Q: What does GGA-PBEsol give for the Ti$_{4}$TaAl$_{5}$(1 1 0) surface (P2/m) (5.2-Å-thick slab)?
A: The electronic DOS in a window of about ±0.2 eV centered on the Fermi energy is 1.354 states/eV per atom.

Q: What does GGA-PBEsol give for Ta$_{2}$BP (P6$_{3}$/mmc)?
A: The average volume per atom is 13.7 Å³/atom.

Task: estimate the r²SCAN+D3(BJ)-ATM result for fluorine substituting for oxygen (F$_{\mathrm{O}}$) (site 1 of 2) in Ba$_{3}$MoO$_{6}$ (R-3) (substitution level 1/24).
Answer: net spin magnetization integrated over the cell 1 Bohr magnetons and maximum spin magnetic moment on a single atom 0.461 Bohr magnetons

Q: What does GGA-PBEsol give for the Co$_{5}$NiAl$_{6}$(1 0 0) surface (P2/m) (18.0-Å-thick slab)?
A: The E$_{vac}$ − E$_{F}$ is 4.90 eV.

Q: What does MEAM (force field) give for the Pt$_{7}$Cu$_{4}$(0 1 0) surface (P-1) (9.2-Å-thick slab)?
A: The E$_{surf}$ is 1.93 J m⁻².

Q: What does r²SCAN give for the B$_{4}$P$_{2}$AsSb(0 1 0) surface (Cm) (6.7-Å-thick slab)?
A: The electron affinity is 4.80 eV.

Q: What does vdW-DF3-opt2 give for a (001) slab of Ta$_{2}$W (with a thickness of about 10 Å)?
A: The electronic DOS in a window of about ±0.2 eV centered on the Fermi energy is 0.887 states/eV per atom.

Q: What does r²SCAN+rVV10 give for palladium substituting for cobalt (Pd$_{\mathrm{Co}}$) in TaCoAl$_{5}$ (P4/mmm) (substitution level 1/4)?
A: The substitutional energy is -0.24 eV.